Q: What does r2SCAN+rVV10 give for SnI2 (space group R-3m)?
A: The formation energy is -0.78 eV/atom.
When SnI2 (C2/m) is measured, the formation enthalpy is -34.3 kcal/mol (298 K).